Within DFT-PBEsol, monoclinic ordered In<sub>0.75</sub>Al<sub>0.25</sub>N in No. 12 is found to have a formation energy per atom of -0.14 eV per atom.

monoclinic La3 Nb2 O14 Y3 in No. 6 was studied in DFT-r2SCAN, where its formation energy per atom equals -3.69 eV per atom.